Simulation summary

compound	symmetry	system	functional	result	observed
ordered PdGe0.25Si0.75	Pm	biaxially strained by +3.6% in the (001) plane	LAK	density of states within about 0.2 eV of the Fermi energy 0.222 states/eV per atom	-
K4HgP2	R-3m	-	r2SCAN	conduction-band effective mass 0.31 mₑ	-
SnGe2SiO8	Imm2	at 8 gigapascals	r2SCAN	lattice parameter a 6.166 Å; unit-cell edge length b 6.276 Å; unit-cell parameter c 5.800 Å; volumetric mass density 6.215 g/cc; avg. NN distance r_NN 1.826 Å; minimum first-shell distance around Si 1.771 Å	-
KLi2BN2	I4/mmm	+1.5% biaxial strain parallel to (110), zero out-of-plane strain	GW (G0W0@PBE)	calculated E_g 5.17 eV	-
Lu2AsBi	R-3m	-	MACE-MPA-0 (machine-learned potential)	lowest ω_opt(Γ) (< 0 if imaginary) 84.77 cm^-1	-
monoclinic indium monoselenide	-	-	LDA (VWN)	calculated E_g 0.43 eV	InSe (phase not stated): band gap 1.26 eV (direct)
LiSbZr2O6	P4/mmm	-	MACE-MPA-0 (machine-learned potential)	formation energy per atom -2.42 eV/atom	-
InGa3PAs3	Pm	uniaxial strain ε = -1.5% along [010]	PBEsol	cell volume per atom 23.2 Å3/atom	-